Calculated properties

As substituting for Ga near the interface of Al₂O₃ with the cation-terminated In₀.₅Ga₀.₅As(001) surface (In₀.₅Ga₀.₅As side of interface 1 (upper cation-terminated (001) face, against Al₂O₃), 0.6 Å deep, coordinated by 2 As + 2 O) was studied in HISS (remark: one site in one model; one charge is only metastable; the same calculation in HSE06 missed its lab check), where its E_t − E_v (-1/-2), In₀.₅Ga₀.₅As equals 1.92 eV.